Simulation summary

Q: What does HSE06 on r2SCAN geometries give for an In atom (neighbours O at 2.03, 2.05, 2.22, 2.26, 2.27 and 2.60 Å; nearest metal Zn at 3.13 Å; 4.59 Å from the defect) at an O vacancy holding one H (charge 0; as H on metal; the missing O was bonded to 2 In and 1 Ga; nearest metals In at 1.7 Å, In at 2.1 Å, Ga at 2.9 Å, Zn at 3.0 Å and Ga at 3.1 Å) in amorphous InGaZnO4 of low density (5.53 g/cm³) (remark: not checked against measurements; a learned potential made the glass; it may ionize in a larger cell; this method's Ga and In couplings were 30 to 70% too small in two measured radicals; the isotropic part lacks core polarization; this form is never the stable one in HSE06)?
A: The Fermi contact term for ¹¹⁵In is 69.8 MHz, the smallest-magnitude principal value of the ¹¹⁵In hyperfine tensor is 69.0 MHz, the second-strongest principal hyperfine coupling to the indium-115 nucleus is 69.4 MHz and the largest-magnitude principal value of the ¹¹⁵In hyperfine tensor is 71.0 MHz.

Q: What does DFT-r2SCAN give for an In atom (neighbours O at 2.07, 2.08, 2.10 and 2.13 Å; nearest metal Zn at 3.12 Å; 2.37 Å from the defect) at an O vacancy with one H 2.4 Å away (charge 0; as H on metal; the missing O was bonded to 2 In and 1 Zn; the metals nearest to the vacant site are In at 1.8 Å, Zn at 1.8 Å, In at 2.4 Å, In at 3.1 Å and Zn at 3.7 Å) in a-In-Zn-O (cation ratio In:Zn = 1:2) (remark: not checked against measurements; a learned potential made the glass; this method's Ga and In couplings were 30 to 70% too small in two measured radicals; the isotropic part lacks core polarization; this form is never the stable one in HSE06)?
A: The Fermi contact term for ¹¹⁵In is 62.2 MHz, the smallest-magnitude principal value of the ¹¹⁵In hyperfine tensor is 59.0 MHz, the second-strongest principal hyperfine coupling to the indium-115 nucleus is 60.0 MHz and the largest-magnitude principal value of the ¹¹⁵In hyperfine tensor is 67.7 MHz.

Task: estimate the HSE06 on r2SCAN geometries result for an In atom (neighbours O at 2.13, 2.13, 2.14, 2.15 and 2.22 Å; nearest metal Ga at 3.10 Å; 2.49 Å from the defect) at an O vacancy with one H 4.0 Å away (charge 0; as H on metal; the missing O was bonded to 4 Zn; the metals nearest to the vacant site are Zn at 1.7 Å, Zn at 1.9 Å, Zn at 2.0 Å, In at 2.5 Å and Zn at 3.2 Å) in amorphous 5:1:6 indium-gallium-zinc oxide (remark: not checked against measurements; a learned potential made the glass; it may ionize in a larger cell; this method's Ga and In couplings were 30 to 70% too small in two measured radicals; the isotropic part lacks core polarization; this form is never the stable one in HSE06).
Answer: Fermi contact term for ¹¹⁵In 148 MHz, smallest-magnitude principal value of the ¹¹⁵In hyperfine tensor 143 MHz, second-strongest principal hyperfine coupling to the indium-115 nucleus 143 MHz and largest-magnitude principal value of the ¹¹⁵In hyperfine tensor 160 MHz

Task: estimate the LAK on r2SCAN geometries result for an In atom (neighbours O at 2.02, 2.03, 2.12, 2.15 and 2.44 Å; nearest metal In at 3.17 Å; 4.7 Å from the defect) at an O vacancy holding one H (charge 0; as H on metal; the missing O was bonded to 2 In and 2 Zn; nearest metals Zn at 1.8 Å, In at 2.1 Å, Zn at 2.5 Å, In at 2.5 Å and Zn at 3.7 Å) in amorphous 3:1:1 indium-gallium-zinc oxide (remark: not checked against measurements; a learned potential made the glass; it may ionize in a larger cell; the isotropic part lacks core polarization; this form is never the stable one in HSE06).
Answer: Fermi contact term for ¹¹⁵In 100 MHz, smallest-magnitude principal value of the ¹¹⁵In hyperfine tensor 96.0 MHz, second-strongest principal hyperfine coupling to the indium-115 nucleus 97.0 MHz and largest-magnitude principal value of the ¹¹⁵In hyperfine tensor 108 MHz

Q: What does DFT-r2SCAN give for an In atom (neighbours O at 2.07, 2.07, 2.16, 2.18 and 2.26 Å; nearest metal Ga at 2.89 Å; 5.34 Å from the defect) at an O vacancy holding one H (charge 0; as H on metal; the missing O was bonded to 2 Ga and 1 Zn; nearest metals Ga at 2.0 Å, Zn at 2.0 Å, Ga at 2.1 Å, Ga at 3.4 Å and Zn at 3.9 Å) in amorphous 1:3:2 indium-gallium-zinc oxide (remark: not checked against measurements; a learned potential made the glass; this method's Ga and In couplings were 30 to 70% too small in two measured radicals; the isotropic part lacks core polarization; this form is never the stable one in HSE06)?
A: The Fermi contact term for ¹¹⁵In is 78.8 MHz, the smallest-magnitude principal value of the ¹¹⁵In hyperfine tensor is 77.5 MHz, the second-strongest principal hyperfine coupling to the indium-115 nucleus is 78.2 MHz and the largest-magnitude principal value of the ¹¹⁵In hyperfine tensor is 80.9 MHz.

Task: estimate the DFT-r2SCAN result for an In atom (neighbours O at 2.05, 2.08, 2.12 and 2.33 Å; nearest metal In at 3.26 Å; 2.1 Å from the defect) with the most spin in its sphere at an O vacancy with one H 3.3 Å away (charge 0; as H on metal; the missing O was bonded to 3 In; the metals nearest to the vacant site are In at 1.6 Å, In at 2.1 Å, In at 2.4 Å, In at 3.1 Å and In at 3.8 Å) in In2O3 (amorphous) (remark: not checked against measurements; a learned potential made the glass; this method's Ga and In couplings were 30 to 70% too small in two measured radicals; the isotropic part lacks core polarization; this form is never the stable one in HSE06).
Answer: Fermi contact term for ¹¹⁵In 1600 MHz, smallest-magnitude principal value of the ¹¹⁵In hyperfine tensor 1539 MHz, second-strongest principal hyperfine coupling to the indium-115 nucleus 1540 MHz and largest-magnitude principal value of the ¹¹⁵In hyperfine tensor 1723 MHz

Q: What does LAK on r2SCAN geometries give for an In atom (neighbours O at 2.08, 2.12, 2.13, 2.16 and 2.19 Å; nearest metal In at 3.07 Å; 2.2 Å from the defect) at an O vacancy (charge +1; the missing O was bonded to 2 In and 1 Ga; nearest metals In at 1.8 Å, In at 2.2 Å, Ga at 2.8 Å, In at 3.2 Å and In at 3.5 Å) in amorphous 10:1:1 indium-gallium-zinc oxide (remark: not checked against measurements; a learned potential made the glass; it may ionize in a larger cell; the isotropic part lacks core polarization; this form is never the stable one in HSE06)?
A: The Fermi contact term for ¹¹⁵In is 77.0 MHz, the smallest-magnitude principal value of the ¹¹⁵In hyperfine tensor is 64.0 MHz, the second-strongest principal hyperfine coupling to the indium-115 nucleus is 67.0 MHz and the largest-magnitude principal value of the ¹¹⁵In hyperfine tensor is 101 MHz.

Q: What does LAK on r2SCAN geometries give for an In atom (neighbours O at 2.08, 2.17, 2.19, 2.27 and 2.47 Å; nearest metal Ga at 2.97 Å; 1.94 Å from the defect) at an O vacancy with one H 2.3 Å away (charge 0; as H on metal; the missing O was bonded to 2 In and 1 Ga; the metals nearest to the vacant site are Ga at 1.6 Å, In at 1.9 Å, In at 3.3 Å, In at 3.4 Å and Ga at 3.6 Å) in amorphous In-Ga-Zn oxide (In:Ga:Zn = 2:3:1) (remark: not checked against measurements; a learned potential made the glass; the isotropic part lacks core polarization; this form is never the stable one in HSE06)?
A: The Fermi contact term for ¹¹⁵In is 1852 MHz, the smallest-magnitude principal value of the ¹¹⁵In hyperfine tensor is 1775 MHz, the second-strongest principal hyperfine coupling to the indium-115 nucleus is 1777 MHz and the largest-magnitude principal value of the ¹¹⁵In hyperfine tensor is 2003 MHz.

Task: estimate the HSE06 on r2SCAN geometries result for an In atom (neighbours O at 2.02, 2.03, 2.09 and 2.13 Å; nearest metal Zn at 3.19 Å; 5.48 Å from the defect) at an O vacancy with one H 3.4 Å away (charge 0; as H on metal; the missing O was bonded to 1 Ga and 3 Zn; the metals nearest to the vacant site are Zn at 1.8 Å, Ga at 1.8 Å, Zn at 2.9 Å, Zn at 3.4 Å and Zn at 3.4 Å) in amorphous 1:1:2 indium-gallium-zinc oxide (remark: not checked against measurements; a learned potential made the glass; this method's Ga and In couplings were 30 to 70% too small in two measured radicals; the isotropic part lacks core polarization; this form is never the stable one in HSE06).
Answer: Fermi contact term for ¹¹⁵In 39.3 MHz, smallest-magnitude principal value of the ¹¹⁵In hyperfine tensor 37.5 MHz, second-strongest principal hyperfine coupling to the indium-115 nucleus 37.7 MHz and largest-magnitude principal value of the ¹¹⁵In hyperfine tensor 42.6 MHz

Q: What does LAK on r2SCAN geometries give for an In atom (neighbours O at 2.05, 2.09 and 2.14 Å; nearest metal Zn at 3.14 Å; 1.86 Å from the defect) with the most spin in its sphere at an O vacancy with one H 4.2 Å away (charge 0; as H on metal; the missing O was bonded to 1 In and 2 Ga; the metals nearest to the vacant site are In at 1.9 Å, Zn at 2.0 Å, In at 2.4 Å, In at 2.5 Å and Ga at 3.4 Å) in amorphous In-Ga-Zn oxide (In:Ga:Zn = 4:1:1) (remark: not checked against measurements; a learned potential made the glass; the structure isn't a minimum in HSE06; the isotropic part lacks core polarization; this form is never the stable one in HSE06)?
A: The Fermi contact term for ¹¹⁵In is 3576 MHz, the smallest-magnitude principal value of the ¹¹⁵In hyperfine tensor is 3473 MHz, the second-strongest principal hyperfine coupling to the indium-115 nucleus is 3480 MHz and the largest-magnitude principal value of the ¹¹⁵In hyperfine tensor is 3775 MHz.

Task: estimate the DFT-r2SCAN result for an In atom (neighbours O at 2.09, 2.14, 2.14, 2.17 and 2.26 Å; nearest metal Ga at 3.07 Å; 6.3 Å from the defect) at an O vacancy holding one H (charge 0; as H on metal; the missing O was bonded to 2 In and 2 Ga; nearest metals Ga at 1.8 Å, In at 2.0 Å, In at 2.3 Å, Ga at 2.5 Å and Ga at 3.7 Å) in amorphous In-Ga oxide (In:Ga = 1:2) (remark: not checked against measurements; a learned potential made the glass; it may ionize in a larger cell; this method's Ga and In couplings were 30 to 70% too small in two measured radicals; the isotropic part lacks core polarization; this form is never the stable one in HSE06).
Answer: Fermi contact term for ¹¹⁵In 70.1 MHz, smallest-magnitude principal value of the ¹¹⁵In hyperfine tensor 69.2 MHz, second-strongest principal hyperfine coupling to the indium-115 nucleus 69.7 MHz and largest-magnitude principal value of the ¹¹⁵In hyperfine tensor 71.4 MHz

Q: What does LAK on r2SCAN geometries give for an In atom (neighbours O at 2.07, 2.10, 2.12 and 2.20 Å; nearest metal In at 3.13 Å; 2.05 Å from the defect) with the most spin in its sphere at an O vacancy with one H 3.6 Å away (charge 0; as H on metal; the missing O was bonded to 1 In, 1 Ga and 1 Zn; the metals nearest to the vacant site are In at 1.9 Å, In at 2.0 Å, In at 2.1 Å, In at 3.3 Å and In at 3.8 Å) in amorphous 2:1:2 indium-gallium-zinc oxide (remark: not checked against measurements; a learned potential made the glass; the isotropic part lacks core polarization; this form is never the stable one in HSE06)?
A: The Fermi contact term for ¹¹⁵In is 1855 MHz, the smallest-magnitude principal value of the ¹¹⁵In hyperfine tensor is 1797 MHz, the second-strongest principal hyperfine coupling to the indium-115 nucleus is 1800 MHz and the largest-magnitude principal value of the ¹¹⁵In hyperfine tensor is 1968 MHz.